Crystal & System & Functional & Remark & Ru 3d5/2 core-level binding energy (CLBE, Fermi-level reference, aligned to one measured peak) [eV] & Ru 3d5/2 core-level shift with respect to the substrate line [eV] & Ru 3d5/2 XPS shift due to initial-state effects, measured from the substrate's own peak [eV] & Final-state contribution to the Ru 3d5/2 core-level shift relative to the substrate peak [eV] \\
\hline
adsorbate-free Ru (0001) facet & surface Ru atom (bonded to H and 9 Ru; level with the adsorbate-free surface's top heavy atom) beside reacted Hf(MeCp)2Me(OMe) (split into C13H17HfO (on Ru) and CH3 (on Ru)), at a coverage of 0.63/nm² & r2SCAN ΔSCF on r2SCAN+rVV10 geometries & its lab check passed, but had no case like this; other products may be lower & 279.67 & -0.33 & -0.27 & -0.06 \\